First-principles data

Zr4Cu3PdAl4 intermetallic (No. 10)
functional: r2SCAN
density of states within about 0.4 eV of the Fermi energy: 0.577 states/eV per atom
spin polarization near E_F: 4.28 %
highest Γ-point phonon frequency of the simulation cell: 427.7 cm⁻¹
maximum atom-resolved spin moment: 0.724 Bohr magnetons

LaBaTeS (No. 12)
functional: HSE06
density of states within about 0.4 eV of the Fermi energy: 0.376 states/eV per atom
Hill shear modulus: 28.06 GPa
Hill-averaged Young's modulus: 70.90 GPa
highest Γ-point phonon frequency of the simulation cell: 205.8 cm⁻¹
alloy formation enthalpy from the R-3m parent compounds BaLaTe2 and BaLaS2: 56.95 meV per atom
isotropic Poisson ratio (VRH): 0.264

La6InAgZn4 (I4/mmm), +1.2% uniaxial strain along [001]
functional: PBEsol
density of states within about 0.4 eV of the Fermi energy: 0.961 states/eV per atom
strain energy per atom: 0.344 meV per atom
σ (uniaxial, tension positive): 0.354 GPa

Ga2InNi3Fe3Nb3 (No. 44)
functional: MS-B86bl
density of states within about 0.4 eV of the Fermi energy: 0.404 states/eV per atom
spin polarization near E_F: 19.99 %
maximum atom-resolved spin moment: 1.449 Bohr magnetons

BaTiP2 (barium titanium phosphide) (No. 12)
functional: HSE06
density of states within about 0.4 eV of the Fermi energy: 0.167 states/eV per atom

Sc3Ru2Ga (P4/mmm)
functional: HSE12s
density of states within about 0.4 eV of the Fermi energy: 0.374 states/eV per atom

V3Nb3C5N (No. 123)
functional: r2SCAN
density of states within about 0.4 eV of the Fermi energy: 0.558 states/eV per atom

Ir2ZnGa (I4/mmm)
functional: r2SCAN
density of states within about 0.4 eV of the Fermi energy: 0.258 states/eV per atom

Ti6Nb2PdPt3 intermetallic (No. 107)
functional: optB88-vdW
density of states within about 0.4 eV of the Fermi energy: 1.202 states/eV per atom

RuRhAu2 intermetallic (No. 22)
functional: r2SCAN
density of states within about 0.4 eV of the Fermi energy: 1.272 states/eV per atom
highest Γ-point phonon frequency of the simulation cell: 200.2 cm⁻¹
alloy formation enthalpy from the I41/amd parent compounds RhAu and RuAu: 44.34 meV per atom

Y2RuNi intermetallic (No. 123)
functional: rSCAN
density of states within about 0.4 eV of the Fermi energy: 0.449 states/eV per atom

BaSr3ZnAu intermetallic (No. 25)
functional: r2SCAN
density of states within about 0.4 eV of the Fermi energy: 1.109 states/eV per atom
highest Γ-point phonon frequency of the simulation cell: 118.5 cm⁻¹